{"compound": "Sr6ZnIr2O12", "space_group": "C2/m", "method": "r²SCAN", "gap slope with pressure [meV/GPa]": 4.6, "computed gap slope with log volume [eV]": -0.58, "log moment slope with log volume": 0.33, "hydrostatic bulk modulus [GPa]": 126}
{"compound": "huntite-type YbAB", "method": "r²SCAN", "gap slope with pressure [meV/GPa]": 20.3, "computed gap slope with log volume [eV]": -3.99, "computed least direct gap slope with log volume [eV]": -3.99, "log moment slope with log volume": 0.04, "hydrostatic bulk modulus [GPa]": 196}
{"compound": "MnNb4O12", "space_group": "No. 1", "method": "r2SCAN+U", "gap slope with pressure [meV/GPa]": 40.3, "computed gap slope with log volume [eV]": -3.52, "log moment slope with log volume": 0.30, "hydrostatic bulk modulus [GPa]": 87.4}
{"compound": "Zn3In2F8", "space_group": "C2/m", "method": "r2SCAN+rVV10", "gap slope with pressure [meV/GPa]": -188, "computed gap slope with log volume [eV]": 3.44, "computed least direct gap slope with log volume [eV]": 5.14, "hydrostatic bulk modulus [GPa]": 18.3}
{"compound": "CaPdSeO6", "space_group": "No. 149", "method": "r²SCAN", "gap slope with pressure [meV/GPa]": 17.2, "computed gap slope with log volume [eV]": -1.90, "computed least direct gap slope with log volume [eV]": -2.27, "hydrostatic bulk modulus [GPa]": 111}
{"compound": "TlLa5S8", "space_group": "No. 82", "method": "r²SCAN", "gap slope with pressure [meV/GPa]": -61.6, "computed gap slope with log volume [eV]": 4.11, "computed least direct gap slope with log volume [eV]": 2.82, "hydrostatic bulk modulus [GPa]": 66.7}
{"compound": "Nd3CuSiS7", "space_group": "P63", "method": "r²SCAN", "remark": "4f levels left out", "gap slope with pressure [meV/GPa]": -12.2, "computed gap slope with log volume [eV]": 0.87, "computed least direct gap slope with log volume [eV]": 0.31, "hydrostatic bulk modulus [GPa]": 71.7}
{"compound": "AgMg3(CO3)4", "space_group": "C2", "method": "r²SCAN", "gap slope with pressure [meV/GPa]": 9.7, "computed gap slope with log volume [eV]": -0.96, "computed least direct gap slope with log volume [eV]": -1.05, "log moment slope with log volume": -0.05, "hydrostatic bulk modulus [GPa]": 98.5}